DFT results

ZrRh5Al4, (101) film, about 9 Å thick (on the ordered crystal's own axes), with In for the outermost Al
functional: HSEsol
electronic DOS in a window of about ±0.2 eV centered on the Fermi energy: 0.343 states/eV per atom

PtAg<sub>3</sub>, (010) surface slab, film thickness ~8 Å, {110}-oriented with respect to the parent cubic axes, Au in place of the outermost Ag
functional: r²SCAN
electronic DOS in a window of about ±0.2 eV centered on the Fermi energy: 0.257 states/eV per atom